{"formula": "Mo3Ni2Si3", "sg": "#63", "xc": "r2SCAN", "volume per atom [Å³ per atom]": 13.0}
{"formula": "Ca2SnS4", "sg": "#227", "xc": "r2SCAN+rVV10", "modulus of rigidity [GPa]": 26, "modulus of elasticity [GPa]": 67}
{"formula": "La3RuAs5", "sg": "#64", "case": "ISPIN = 1", "xc": "r2SCAN+rVV10", "enthalpy of formation [eV per atom]": -1.26}
{"formula": "Ti11V13O54", "sg": "#2", "xc": "r2SCAN+U", "remark": "the magnetic order is undecided", "maximum magnetic moment on an individual atom [μB]": 0.76, "magnetisation μ0M [T]": 0.01, "energy of the lowest non-ferromagnetic order relative to the ferromagnetic state [meV per magnetic atom]": 0.0}
{"formula": "Ba3Cu2O5", "sg": "#123", "xc": "r2SCAN", "total magnetic moment per atom [μ_B/atom]": 0.00}
{"formula": "ZrFeCo4Al2", "sg": "#123", "case": "(001) facet", "xc": "r2SCAN", "surface energy γ [J/m²]": 2.46}
{"formula": "YZrAsS5", "sg": "#14", "case": "ISPIN = 1", "xc": "r2SCAN+rVV10", "volumetric mass density [g/cm³]": 4.15, "cohesive energy (E_coh) [eV per atom]": 5.07}
{"formula": "LiMn2O4", "sg": "#115", "xc": "r2SCAN+U", "modulus of rigidity [GPa]": 66, "modulus of elasticity [GPa]": 169, "observed": "LiMn2O4 (phase not stated): Young's modulus = 95.73 GPa (polycrystal, highly (111)-oriented wafer)"}